Simulation summary

ordered In0.5Ga0.5Bi (I-42d) by r²SCAN+rVV10 → formation energy from the elements -0.01 eV per atom
TlHf21C14Sb13N (R3) by r2SCAN → formation energy from the elements -0.81 eV per atom